First-principles data

P6_3mc ZnO with a substitutional Ce_Zn concentration of 8.8×10²⁰ cm⁻³ (2.08% of Zn sites) (periodic charge-neutral dopants, lattice of the undoped crystal from r2SCAN, site point group m, no spin-orbit coupling) was studied in r2SCAN (remark: not checked against measurements; another form is close in energy, and other methods may prefer it; the relaxation didn't fully converge), where its Fermi energy measured from the bottom of the conduction band for rigid filling of the undoped host bands with as many electrons equals 1.060 eV and its rigid-band DOS at E<sub>F</sub> of the host at the same n-type carrier concentration equals 1.7e+21 per eV per cm³.
Within LAK on r2SCAN geometries, crystalline InAlP<sub>2</sub> (P-4m2) with 6.8×10²⁰ cm⁻³ of Si impurities at 6.25% Al-site occupancy (ordered alloy, periodically repeated neutral dopants, lattice constants fixed at the undoped r2SCAN values, no SOC) (remark: not checked against measurements) is found to have a Fermi energy measured from the bottom of the conduction band for rigid filling of the undoped host bands with as many electrons of 0.248 eV and a rigid-band DOS at E<sub>F</sub> of the host at the same n-type carrier concentration of 5.2e+21 per eV per cm³.